DFT results

RuPt5Ag4Cu4 in P1 by PBEsol → V/N 14.4 A^3/atom
(10-11) La2Pd6In surface in P-3m1, 7.7 Å thick film by r2SCAN → N(E) within ~0.2 eV of E_F 0.367 states/eV per atom